Calculated properties

r2SCAN+rVV10 run on YOBr3 (space group #4) finished: ΔHf = -1.94 eV atom⁻¹
r²SCAN run on TlAs2O6 (space group #162) finished: ΔHf = -1.18 eV atom⁻¹
GGA-PBE run on Mg5B (space group #191) finished: ΔHf = 0.34 eV atom⁻¹
r²SCAN run on Th2Au2Al (space group P4/mbm) finished: ΔHf = -0.65 eV atom⁻¹
HSE06+D3 run on KMg2InCl6 (space group #11) finished: ΔHf = -1.92 eV atom⁻¹
r²SCAN run on TiMoB2O8 (space group #51), no spin finished: ΔHf = -2.50 eV atom⁻¹
r²SCAN run on Lu5Ir2Si2Te4 (space group Pm) finished: ΔHf = -1.29 eV atom⁻¹
r²SCAN run on TlSbS2 (space group R3) finished: ΔHf = -0.38 eV atom⁻¹
rev-vdW-DF2 run on ZnBe2I4Br2 (space group Ibam) finished: ΔHf = -0.69 eV atom⁻¹
r²SCAN run on Th2GeN2Se2 (space group R-3m) finished: ΔHf = -1.59 eV atom⁻¹
GGA-PBEsol run on KBiO2 (space group #15) finished: ΔHf = -1.41 eV atom⁻¹
r2SCAN+rVV10 run on ThTiBr8 (space group Cm) finished: ΔHf = -1.57 eV atom⁻¹